DFT results

PBE predicts that S substituting for P in InAlPAs (P3m1) (1 in 9) has a ΔE_sub of 0.36 eV.
PBEsol predicts that Ni(Rh) in rhombohedral Rh2O3 (rhodium(III) oxide) (R-3c) (1 in 16) has a ΔE_sub of -0.30 eV.